DFT results

Task: estimate the DFT (r2SCAN) result for Cd$_2$MgZnO$_4$ [#1].
Answer: average distance from Mg to its 4 nearest neighbors 1.972 Å

Task: estimate the rVV10 result for HfS2 [C2/m].
Answer: atomic volume 23.0 A^3/atom

Q: What does SevenNet-0 (machine-learned potential) give for a neutral Ar interstitial in SrPd2In [P63/mmc] (32-atom cell, from the pure elements)?
A: The ΔE$_f$ is 0.92 eV.

Q: What does DFT (r2SCAN) give for the neutral Te vacancy in a sheet of WSTe (48-atom cell)?
A: The computed widest band gap in the vicinity of the Fermi level is 0.906 eV and the computed occupied-unoccupied gap is 0.906 eV.

Task: estimate the DFT-PBEsol result for the (100) surface of MgAg2SiS4 [I-42m] (5.5 Å film).
Answer: computed smallest valence-to-conduction band gap at the same k-point 2.363 eV

Q: What does r2SCAN+D3(BJ) give for ZrTi$_2$SnSe$_8$ [#12]?
A: The atomic volume is 24.0 A^3/atom.

Task: estimate the DFT (r2SCAN) result for In2PSb [P21/m].
Answer: electronic DOS in a window of about ±0.2 eV centered on the Fermi energy 0.372 states/eV per atom

Q: What does DFT-PBEsol give for Sc4Cu4Al4In3Sn [Immm]?
A: The atomic volume is 17.4 A^3/atom.